Simulation summary

According to PET-MAD-S 1.6 (machine-learned potential), rock salt lanthanum arsenide [Fm3̄m, No. 225] (-0.5% (110) biaxial strain) has an E_strained − E_unstrained of 0.637 meV atom⁻¹ and an average of the two in-plane principal stresses (tension taken as positive) of -0.687 GPa. At the AM05 level, RuNiGe₂ [P2₁, No. 4] (-1.5% (010) biaxial strain) shows a theoretical band gap of 0.00 eV. According to LDA, Au₂In₂SSe₃ [C2, No. 5] has a formation energy from the elements of -0.29 eV per atom. According to PBE, Zn₇SeTe₆ [R3̄m, No. 166] has an electronic DOS in a window of about ±0.4 eV centered on the Fermi energy of 0.379 states/eV per atom. According to PBE, Mg₂PCl [P3m1, No. 156] has an ε(0) of 14.3. According to r²SCAN+rVV10, Be₃ZnO₄ [I4̄2m, No. 121] has an average volume per atom of 7.9 Å³/atom. At the HSE06@PBE level, GeSi3O8 [P-4m2] shows a theoretical direct gap Eg,dir of 6.781 eV. At the r²SCAN level, eskolaite (chromium(III) oxide) (-2% (101̄0) biaxial strain) shows an effective mass of electrons of 2.43 mₑ. According to PBEsol, Cu₄PtNi₂Al [R3̄m, No. 166] (at a pressure of 12 GPa) has an electronic DOS in a window of about ±0.2 eV centered on the Fermi energy of 0.482 states/eV per atom. According to PET-OMat-S (machine-learned potential), a sheet of NbWS2Se2 (+1.5% biaxial strain in its plane) has an E_strained − E_unstrained of 5.422 meV atom⁻¹ and a mean in-plane stress (σxx + σyy)/2 (negative in compression) of 1.797 N/m. According to PBE+U, ZnCrF₅ [C2/c, No. 15] has a formation energy from the elements of -2.82 eV per atom. As measured, YRh (Pm-3m) has a = 3.409 Å. According to PBEsol, B2 YRh has a unit cell dimension a of 3.382 Å, a volumetric mass density of 8.237 g/cc, a mean nearest-neighbour distance of 2.929 Å, a shortest Y–neighbor distance in the first coordination shell of 2.929 Å and a largest Y–ligand distance in the first coordination shell of 2.929 Å. At the r²SCAN level, B82 Ni₂In shows an electronic DOS in a window of about ±0.2 eV centered on the Fermi energy of 0.635 states/eV per atom. At the PBE+rVV10L level, Ba₂TiRuO₆ [Fm3̄m, No. 225] shows an average volume per atom of 12.9 Å³/atom. According to MACE-MPA-0 (machine-learned potential), SnSi₇ [P3m1, No. 156] (uniaxial [0001] strain of +3.6%) has an average volume per atom of 22.7 Å³/atom. At the r²SCAN level, alpha-cristobalite SiO2 [P41212] shows an E − E(C2/c) of -1.53 meV atom⁻¹.